the reaction CH3CH2I* → CH3CHI* + H* on Mo(110) precovered with 5.3 I per nm², 1.12 nm² cell | harmonic transition-state theory on r2SCAN+rVV10//rev-vdW-DF2 (remark: the same calculation in rev-vdW-DF2 missed its lab check on clean surfaces' barriers; the barrier may be too high, as the path starts above the reactants' lowest state; the layer rearranges into a higher form than its reference, and a lower one may exist) | log10 of the forward rate constant in s⁻¹ (200 °C): 0.6 | log10 of the forward rate constant in s⁻¹ (300 °C): 2.7 | log10 of the forward rate constant in s⁻¹ (400 °C): 4.1 | log10 of the reaction probability per collision from the gas (300 °C, if the layer doesn't block it): -6.2
SiCl2N(CH3)2* dissociation to SiClN(CH3)2* and Cl* on NiSi(010) with mixed Ni/Si termination (indexed with b < a < c) | harmonic transition-state theory on RPBE//rev-vdW-DF2 (remark: the barrier may be too low, as DFT didn't follow the whole path) | log10 of the forward rate constant in s⁻¹ (200 °C): 8.2 | log10 of the forward rate constant in s⁻¹ (300 °C): 8.9 | log10 of the forward rate constant in s⁻¹ (400 °C): 9.4 | log10 of the backward rate constant in s⁻¹ (300 °C, per site at unit coverages): 1.6
reaction Ni(tmeda)Cl2* → NiCl2* + tmeda* on Al/Ni-terminated NiAl(110) precovered with 7.3 CH3 per nm², 1.64 nm² cell, tmeda: tetramethylethylenediamine | harmonic transition-state theory on r2SCAN+rVV10//rev-vdW-DF2 (remark: the same calculation in rev-vdW-DF2 missed its lab check on clean surfaces' barriers; DFT didn't follow the whole path; may be too fast, as any rise to the separated fragments isn't counted; may be bound too weakly, as this method favours another spin) | log10 of the forward rate constant in s⁻¹ (200 °C): 6.3 | log10 of the forward rate constant in s⁻¹ (300 °C): 7.5 | log10 of the forward rate constant in s⁻¹ (400 °C): 8.3
elementary step SiI* + H* → HI* + Si* on CoSi2(110) with mixed Co/Si termination | harmonic transition-state theory on RPBE//rev-vdW-DF2 (remark: only an estimate, as no saddle converged) | log10 of the forward rate constant in s⁻¹ (200 °C, per site at unit coverages): -3.0 | log10 of the forward rate constant in s⁻¹ (300 °C, per site at unit coverages): -0.2 | log10 of the forward rate constant in s⁻¹ (400 °C, per site at unit coverages): 1.9 | log10 of the backward rate constant in s⁻¹ (300 °C, per site at unit coverages): 10.9